According to HSE06 hybrid DFT, the Ti(Sb) defect in BiSbTe3 (No. 10) (ordered alloy) has a distance from the Ti atom to its nearest neighbour, Te (charge +1) of 2.78 Å, a displacement of the Ti atom from the lattice site (charge +1) of 0.20 Å, a distance from the Ti atom to its nearest neighbour, Te (charge 0) of 2.87 Å and a displacement of the Ti atom from the lattice site (charge 0) of 0.19 Å. At the r²SCAN+rVV10 level, a shorted capacitor of tetragonal (P4mm) PbTiO3 (001) on SrO-ended SrRuO3(001) and under Ir(001) (17 cation planes thick, ending in TiO2, cubic perovskite SrRuO3 and fcc Ir strained to fit the film, abrupt single-domain model, polarized away from the top interface, reached by spontaneous reversal from the opposite polarity, planes counted from the interface that the polarization points away from) (remark: not checked against measurements) shows a density of states at the Fermi level in cation plane 13 of 0.19 per eV per cation, a density of states at the Fermi level in cation plane 14 of 0.0037 per eV per cation, a density of states at the Fermi level in cation plane 15 of 0.43 per eV per cation, a density of states at the Fermi level in cation plane 16 of 0.0054 per eV per cation and a density of states at the Fermi level in cation plane 17 of 0.38 per eV per cation. At the r2SCAN meta-GGA level, Th diffusion in bulk fcc Ir (remark: this method missed its lab check) shows a migration barrier of the pair of substitutional Th and a vacancy on Ir sites of 2.54 eV. According to PBEsol ΔSCF on r²SCAN+rVV10 geometries, a Mo atom (in C5MoO5; bonded to 5 C and O, and to 3 Ni of the surface) of reacted Mo(CO)6 (split into C5MoO5 (on Ni) and CO (on Ni)) on Ni(111) (clean surface) (areal coverage of 1.20 per square nanometer) (remark: not checked against measurements; other products may be lower; less sure for a transition metal in a compound) has a core-level Mo 3d5/2 binding-energy shift (relative to Mo bonded to 6 C in gaseous hexacarbonylmolybdenum, after adding the adsorbate-free surface's work function) of -1.86 eV. According to r²SCAN+rVV10, the etch step (*N)2(*NH)SiH + HF(g) + NH3(g) → (*N)2(*NH)SiF + H2(g) + NH3(g) (HF replacing H, with NH3 as the proton's relay) on β-Si3N4(0001) with surface Si-H and NH densities of 6.0 and 6.0 nm⁻² (1.50 nm² slab model) has a highest occupied level of the slab (before the step, relative to vacuum) of -5.15 eV, a lowest unoccupied level of the slab (before the step, relative to vacuum) of -0.63 eV, a highest occupied level of the slab (after the step, with any gaseous product gone, relative to vacuum) of -5.27 eV and a lowest unoccupied level of the slab (after the step, with any gaseous product gone, relative to vacuum) of -0.74 eV. At the r2SCAN meta-GGA level, an O atom (bonded to 2 In and 2 Zn; to 2 In and 1 Zn without the defect; 3.80 Å from the defect) at an O vacancy (charge 0; the missing O was bonded to 2 In, 1 Ga and 1 Zn; nearest metals In at 1.7 Å, Ga at 1.8 Å, In at 2.7 Å, Zn at 2.7 Å and Ga at 3.6 Å) in amorphous InGaZnO_x (In/Ga/Zn molar ratio 3/1/2) (remark: not checked against measurements; a learned potential made the glass; with the core hole its sign may differ) shows an initial-state O 1s binding-energy shift (relative to its element's mean in the defect-free film) of -0.15 eV and an initial-state O 1s binding-energy shift (relative to the same atom without the defect) of 0.28 eV. At the r2SCAN meta-GGA level, V_O near the orthorhombic Hf0.5Zr0.5O2(100)/amorphous Al2O3 interface (2.1 Å into the orthorhombic Hf0.5Zr0.5O2 from interface 1, at a site bonded to 2 Hf + 1 Zr, Fermi level at the VBM of orthorhombic Hf0.5Zr0.5O2, against O2 molecules) (remark: one site in one model; not checked against measurements) shows a formation energy (charge +2) of -0.57 eV, a formation energy (charge +1) of 2.77 eV, a formation energy (charge 0) of 6.48 eV, a formation energy (charge -1) of 11.15 eV and a formation energy (charge -2) of 15.51 eV. According to RPBE on r²SCAN geometries, Mo-site Na in amorphous Mo2C (site-averaged) (remark: not checked against measurements; a learned potential made the glass) has a substitution energy (against bulk Na and bulk Mo) of 2.56 eV. According to PBEsol ΔSCF on r²SCAN+rVV10 geometries, a surface Ti atom (bonded to 5 N, and to C of the adsorbate; 0.1 Å above the adsorbate-free surface's top heavy atom) beside the adsorbed product of the step GaEt3 → GaEt2* + Et* on bare TiN(100) (coverage 0.86 per nm²) (remark: its lab check passed, but had no case like this; the product may have lower forms) has a core-level Ti 2p3/2 binding-energy shift (relative to the substrate's own line) of 0.22 eV. According to binary-encounter-Bethe (BEB) theory on G0W0 levels//ωB97X-D3(BJ), gaseous GaHF2 (name: difluorohydridogallium) (remark: not checked against measurements) has an electron-impact ionization rate coefficient (Maxwellian electrons, kT = 2 eV) of 2.3e-17 m³/s, an electron-impact ionization rate coefficient (Maxwellian electrons, kT = 3 eV) of 3.5e-16 m³/s, an electron-impact ionization rate coefficient (Maxwellian electrons, kT = 5 eV) of 3.6e-15 m³/s and an electron-impact ionization rate coefficient (Maxwellian electrons, kT = 10 eV) of 2.6e-14 m³/s. According to PBEsol on r²SCAN geometries, diffusion of interstitial Cd in IrSi (No. 62) (lattice parameters b < a < c) (remark: not checked against measurements) has a migration barrier (along [010]) of 1.55 eV, a migration barrier (in all three dimensions) of 1.97 eV and a solution energy at the highest saddle (against bulk Cd) of 5.10 eV. At the r²SCAN+rVV10//rev-vdW-DF2 level, Si2H6* + Br* → SiH3SiH2* + HBr* at the Si-terminated (10-12) facet of TaSi2 with 7.9 Br per nm² already preadsorbed (lateral cell area: 1.53 nm²) (remark: the same calculation in rev-vdW-DF2 missed its lab check on clean surfaces' barriers; the layer has a lower arrangement that the search missed; the barrier may be too high, as the path starts above the reactants' lowest state; the surface itself rearranges; the layer rearranges into a higher form than its reference, and a lower one may exist; may include a further rebuilding of the surface; the clean surface was searched harder than the layer; it binds differently on the clean surface) shows an energy of the transition state less that on the clean surface, both relative to the gas of 3.17 eV. At the LAK on r²SCAN geometries level, an O atom (bonded to 3 In and 1 Zn; 2.88 Å from the defect) at an O vacancy holding one H (charge -1; as H on metal; the missing O was bonded to 3 In and 1 Ga; nearest metals Ga at 1.6 Å, In at 1.8 Å, In at 2.3 Å, In at 2.7 Å and In at 3.4 Å) in amorphous InGaZnO_x (In/Ga/Zn molar ratio 3/1/1) (remark: such values missed their lab check; a learned potential made the glass; metals trap two of the electrons, and in HSE06 such forms are almost never as stable as charge +1) shows a quadrupole coupling C_Q of ¹⁷O of 2.58 MHz. According to HSE06 hybrid DFT, a Si dangling bond (backed by two N and one O) with Al in place of the Si near the interface of SiO2 on Si3N4 (within non-crystalline Si3N4, 0.7 Å from interface no. 2) (remark: one site in one model) has a net spin moment (charge state 0) of 0.00 μB, a length of the Al atom's shortest bond, to O (charge state 0) of 1.695 Å and an intrinsic atomic orbital (IAO) charge of the Al atom (charge state 0) of 1.27 e. According to transition-state theory on PBEsol with r²SCAN+rVV10's prefactor, an individual Mg atom on the (110) surface of Ta (remark: the same calculation in r2SCAN+rVV10 missed its lab check on barriers) has a rate per path of hopping in the easiest direction (25 °C) of 1.7e+10 s⁻¹ and a rate per path of hopping in the easiest direction (100 °C) of 4.2e+10 s⁻¹. According to ωB97X-D3(BJ), the product complex (PC) for the ligand exchange InH(CH3)2(g) + AlH3(g) → InH2(CH3)(g) + AlH2(CH3)(g) (S = 0) has a In-C distance (bond that the reaction breaks) of 4.08 Å, a In-C Mayer bond order (bond that the reaction breaks) of 0.00, a Al-H distance (bond that the reaction breaks) of 3.75 Å, a Al-H Mayer bond order (bond that the reaction breaks) of 0.00, a In-H distance (bond that the reaction forms) of 1.71 Å and a In-H Mayer bond order (bond that the reaction forms) of 0.95. At the binary-encounter-Bethe (BEB) theory on G0W0 levels//ωB97X-D3(BJ) level, gaseous MoCpMe(CO)3 (name: tricarbonyl(cyclopentadienyl)(methyl)molybdenum) (remark: not checked against measurements) shows a total electron-impact ionization cross section at 50 eV of 28.2 Å², a total electron-impact ionization cross section at 70 eV of 30.1 Å², a total electron-impact ionization cross section at 100 eV of 29.6 Å², a total electron-impact ionization cross section at 200 eV of 24.0 Å², a total electron-impact ionization cross section at 500 eV of 14.3 Å² and a total electron-impact ionization cross section at 1000 eV of 8.73 Å². According to PBEsol on HSE06 geometries, a Be(Ga)-Ti(Ga) pair in monoclinic Ga2O3 (charge +1, spin 1/2, on the Ga site with 4 O at a mean 1.84 Å and the Ga site with 6 O at a mean 2.00 Å, about Cs symmetry, nucleus: Ga with 4 O at 1.83 to 1.88 Å, 3.35 Å from the atom with the most spin, mean of 2 alike) (remark: the isotropic part lacks core polarization) has an isotropic ⁶⁹Ga hyperfine coupling a of -11.7 MHz and an axial ⁶⁹Ga hyperfine coupling b (A∥ = a + 2b) of 0.28 MHz. At the DD-PBE0 on HSE06 geometries level, an Y(Hf)-H(i) pair in HfZrO4 (No. 7) (polar orthorhombic phase, Hf and Zr in alternate (001) planes, charge +1, spin 1/2, about C1 symmetry, nucleus: Y with 8 O at 2.14 to 3.06 Å and 1 H at 2.74 Å, part of the defect, 2.38 Å from the atom with the most spin) (remark: the isotropic part lacks core polarization) shows an isotropic ⁸⁹Y hyperfine coupling a of 0.85 MHz and an axial ⁸⁹Y hyperfine coupling b (A∥ = a + 2b) of -0.59 MHz. According to PBE0-D3(BJ)//ωB97X-D3(BJ), the gas-phase ion-pair formation e⁻ + NbCl5(NHMe2) → NbCl4(NHMe2)⁺ + Cl⁻ + e⁻ (remark: not checked against measurements) has a thermochemical threshold energy at 0 K of 6.56 eV. According to rev-vdW-DF2, CH3O adsorbed on a (111) rhodium surface already carrying 1.9 ethylcyclopentadienyl ligands per square nanometer (lateral cell area: 1.57 nm²) (remark: this method missed its lab check on clean surfaces; the clean surface's cell may differ in width) has a change in adsorption energy from the clean surface (positive if weaker) of 0.17 eV. According to binary-encounter-Bethe (BEB) theory on G0W0 levels//ωB97X-D3(BJ), gaseous NbI5 (name: niobium pentaiodide) (remark: not checked against measurements) has an electron-impact ionization rate coefficient (Maxwellian electrons, kT = 2 eV) of 2.3e-15 m³/s, an electron-impact ionization rate coefficient (Maxwellian electrons, kT = 3 eV) of 1.5e-14 m³/s, an electron-impact ionization rate coefficient (Maxwellian electrons, kT = 5 eV) of 7.9e-14 m³/s and an electron-impact ionization rate coefficient (Maxwellian electrons, kT = 10 eV) of 3.2e-13 m³/s. At the PBEsol ΔSCF on r²SCAN+rVV10 geometries level, a surface Cu atom (bonded to H and 8 Cu, and to Si of the adsorbate; 0.1 Å above the adsorbate-free surface's top heavy atom) beside reacted SiHCl3 (split into Cl2HSi (on Cu) and Cl (on Cu)) on bare Cu(100) (coverage 0.99 per nm²) (remark: its lab check passed, but had no case like this; other products may be lower) shows a core-level Cu 2p3/2 binding energy (from the Fermi level, calibrated to one measured line) of 933.06 eV and a core-level Cu 2p3/2 binding-energy shift (relative to the substrate's own line) of 0.24 eV. At the binary-encounter-Bethe (BEB) theory on G0W0 levels//ωB97X-D3(BJ) level, gaseous Mo(allyl)2 (name: bis(allyl)molybdenum) (remark: not checked against measurements; a ground state's spin is unsure) shows a total electron-impact ionization cross section at 8 eV of 0.519 Å², a total electron-impact ionization cross section at 10 eV of 1.92 Å², a total electron-impact ionization cross section at 12 eV of 3.72 Å², a total electron-impact ionization cross section at 15 eV of 6.85 Å², a total electron-impact ionization cross section at 20 eV of 12.1 Å² and a total electron-impact ionization cross section at 30 eV of 19.1 Å².